1. Cs4Ag2AsBi in Amm2: HSE volume 41.6 Å³ per atom